Simulation summary

non-crystalline SiCN hydrogenated to 39 at.% H (cell formula Si36N22C28H54), reaction Si-CH3 + CH3OH → Si-OCH3 + CH4 of one molecule with one Si-CH3 bond, at one 1.87 Å bond picked as typical, with the attacked Si bonded to 1 H and 3 C, and the leaving C to 3 H and 1 Si at angles of 105°, 113° and 114° to the bond, before the molecule comes
functional: r2SCAN+rVV10
remark: the glass is a bond-switching model
partial charge of the attacked silicon from Bader analysis: 2.74 e
Bader effective charge of the departing C atom: -0.72 e

bare tetragonal W2N(001), of the β-Mo2N type, reaction aniline → NHPh* + H* (by N-H scission, on the surface's metal atoms), 1.46 nm² cell
functional: optB88-vdW//r2SCAN+rVV10
remark: r2SCAN+rVV10 missed its lab check on barriers; its electronic state is in doubt; the slab has a lower form
activation barrier from the adsorbed state: 0.97 eV
apparent barrier (transition state vs. separated reactants): -2.01 eV

aqueous acid–base equilibrium [ReO3Cl(H2O)2] ⇌ H⁺ + [ReO3Cl(OH)(H2O)]⁻
functional: ωB97M-V/SMD//B3LYP-D4 with 12 explicit outer waters plus a DLPNO-CCSD(T) correction found without them
remark: the same calculation in ωB97M-V/SMD missed its lab check; the method's mean absolute error on like measurements is 1.9 log units; a species may have a lower form
acidity constant pK_a at 25 °C: 5.4

reduced-density amorphous InGaZnO4 (ρ = 5.53 g cm⁻³), O atom (bonded to 2 Ga; 3.76 Å from the defect) at interstitial H (charge +1; as a hydroxyl; nearest metals In at 2.6 Å, In at 2.7 Å, Zn at 2.8 Å, Zn at 3.0 Å and In at 3.1 Å)
functional: LAK on r2SCAN geometries
remark: such values missed their lab check; a learned potential made the glass
¹⁷O quadrupole coupling constant (C_Q): 4.54 MHz

polar orthorhombic (Pca21) HfO2 with Ti on 12.5% of the cation sites, (001) film at -2% biaxial strain, one quasi-random Hf28Ti4O64 cell, single domain, axis 1 the long one and 3 along the polarization as counted from fluorite
functional: PBEsol
remark: not checked against measurements
d33,f (clamped film, out-of-plane): -1.55 pm/V

gas-phase dissociative electron attachment e⁻ + SiF3(OPh) → SiF2(OPh) + F⁻
functional: B2GP-PLYP-D3(BJ)//ωB97X-D3(BJ)
remark: not checked against measurements
thermodynamic threshold energy at 0 K: 3.59 eV

reaction H2O* + O* → 2 OH* on Si-terminated MnP-type RhSi(011) (axes b < a < c)
functional: r2SCAN+rVV10//rev-vdW-DF2
remark: the same calculation in rev-vdW-DF2 missed its lab check; the barrier may be too low, as DFT didn't follow the whole path; a lower minimum lies just before the saddle; the top lies below the separated reactants or products
activation barrier with respect to the separately adsorbed reactants: -0.09 eV

TaC [Fm-3m], randomly distributed Si_Ta substitutional defects, 12.0 per 100 lattice sites, or 24% of the Ta sites
functional: PBEsol
typical dNN(Si–Si): 2.97 Å
typical distance d(Si–Ta) to the closest Ta atom: 3.05 Å
typical distance d(Si–C) to the closest C atom: 2.02 Å
typical dNN(Ta–Ta): 3.05 Å
typical distance d(Ta–C) to the closest C atom: 2.17 Å
typical dNN(C–C): 2.90 Å

BeTa2 [I4/mcm], r2SCAN structure
functional: LAK
vF (Fermi-surface average): 4.51 ×10⁵ m/s

4H-SiC(0001) surface functionalized with one OH at each top-layer Si site, N atom (in C8H26N4Zr; bonded to H, 2 C and Zr; donating an H bond to O; one of 2 alike) of reacted Zr(NMe2)4 (turned into C8H26N4Zr (with H2 from the slab, on O)), coverage 1.02 per nm²
functional: HSE06 ΔSCF on r2SCAN+rVV10 geometries
remark: its lab check passed, but had no case like this; an idealized termination; other products may be lower
nitrogen 1s ionisation energy referred to the adsorbate-free surface's vacuum level after calibration against a single measured line: 403.93 eV

α-cristobalite SiO2(101) with 4.9 ≡Si-OH per nm² (one OH per surface Si bearing it), etch step (*O)2(*S)SiF + HF(g) → (*O)(*S)SiF2 + *OH (HF breaking the Si-O back bond; S in place of one of the site's O neighbours), 1.63 nm² cell
functional: ωB97M-V//r2SCAN+rVV10
remark: r2SCAN+rVV10 missed its lab check on barriers
activation energy from the adsorbed state: 1.68 eV
energy of the transition state relative to the isolated reactants: 1.04 eV
reverse activation energy: 0.94 eV

an O vacancy holding one H in amorphous In-Ga oxide (In:Ga = 1:2), charge 0, with H bonded to Ga at 1.62 Å, Ga at 1.93 Å, and 2.44 Å from the nearest O
functional: r2SCAN
remark: a learned potential made the glass
Bader charge of H: -0.44 e